Calculated properties

compound, space group, system, functional, remark, result, expt.
La4IrPdTe2, P2/m, "neutral Pd-on-Te antisite (site 2 of 2), 32-atom cell", DFT (PBEsol), -, density of states within about 0.4 eV of the Fermi level 0.611 states/eV per atom, -
Fe5Co3PdNi, P4mm, -, r2SCAN meta-GGA, doubtful: it relaxed to a cell whose proportions differ from the given one's by over 8%; without LO-TO splitting, highest zone-center phonon frequency 286 cm-1, -
orthorhombic Ca2PdCuAl4 (010) surface, Amm2, 4.2 Å thick film, r2SCAN+SOC, doubtful, density of states within about 0.2 eV of the Fermi level 0.549 states/eV per atom, -
KCl2, C2/m, "(010) surface, 10.8 Å film", TASK, -, theoretical smallest direct gap 2.540 eV, -
orthorhombic AgCrSnSe4, Imma, -, GAM, -, formation energy -0.25 eV/atom, -
ScBiS2, P1, "neutral S vacancy (site 2 of 4), 32-atom cell", r2SCAN meta-GGA, -, mean outward shift of the defect site's first shell of neighbours 0.170 Å, -
monoclinic LiH4AsCO3, P2_1/c, -, r2SCAN+D3(BJ), -, formation energy -1.01 eV/atom, -
monoclinic ScAlNb2O8, Cm, "neutral niobium monovacancy (V(Nb)) (5-fold site), calculated in a cell of 36 atoms", r2SCAN meta-GGA, -, net spin moment of the cell 5 μB; largest spin moment on one atom 1.413 μB, -
rhombohedral zinc monoselenide (11-20) surface, R3m, 8.0 Å thick film, HSEsol, doubtful: it includes the strain energy of another functional's geometry, surface energy 0.39 J/m2, "ZnSe (F-43m): surface energy = 0.6 J/m² ((110) face, fracture energy, fracture experiments)"
rhombohedral Sc2Pd2Sn (0001) surface, R-3m, 14.7 Å thick film, DFT (PBEsol), -, density of states within about 0.2 eV of the Fermi level 0.612 states/eV per atom, -
tetragonal Ni2AuZn, P4/mmm, "neutral gold monovacancy (V(Au)), 32-atom simulation cell, with respect to the elemental phases", DFT (PBEsol), -, formation energy 1.96 eV, -
monoclinic BGe5N8, Cc, middle dopant–dopant configuration, PBEsol+D3, "doubtful: the moment doesn't fit the electron count, so bands are partly filled on this k-mesh", net spin moment of the cell 1.5 μB; largest spin moment on one atom 0.225 μB, -
trigonal PdNi2 (10-10) surface, P-3m1, 9.0 Å thick film, DFT (PBEsol), -, surface energy 2.00 J/m2, -
IrPd3Al4, R3, -, HSE06 hybrid DFT, -, density of states within about 0.4 eV of the Fermi level 0.322 states/eV per atom, -
Ca2IrO4, Cmmm, "neutral Ca vacancy, 28-atom cell", MS-B86bl, -, density of states within about 0.4 eV of the Fermi level 0.495 states/eV per atom, -
orthorhombic LiSnBr3, Cmc2_1, "two-dimensional crystal, 1 ML", HSE12, -, theoretical band gap 3.85 eV, -